First-principles data

| Compound | Case | Theory | Remark | Minimum bond distance r_min(Ti–Si) [Å] | d_max(Ti–Si) [Å] | Ti(surface)-N(adsorbate) bond distance [Å] |
|---|---|---|---|---|---|---|
| bare C54-phase TiSi₂(001) | surface Ti atom (bonded to 7 Si, and to N of the adsorbate; level with the adsorbate-free surface's top heavy atom) beside intact adsorbed NH2, 0.64 nm⁻² coverage | r²SCAN+rVV10 | the thin slab distorts; the surface is metastable, as it has a lower form | 2.57 | 2.91 | 2.25 |